Calculated properties

We ran a dielectric-dependent hybrid + SOC on the β-(AlxGa1−x)2O3 (x = 0.375)/β-Ga2O3 heterojunction on β-Al0.75Ga1.25O3(001) (remark: this method failed a lab check: barrier for holes) and found that its valence-band edge of β-Al0.75Ga1.25O3 above that of β-Ga2O3 is -0.0394 eV.
When the InxGa1−xSb (x = 0.25)/InP1−xSbx (x = 0.6875) heterojunction on In0.25Ga0.75Sb(001) is calculated with HSE06 + SOC, the valence-band edge of In0.25Ga0.75Sb above that of InP0.3125Sb0.6875 is 0.0765 eV and the computed energy gap of In0.25Ga0.75Sb is 0.320 eV.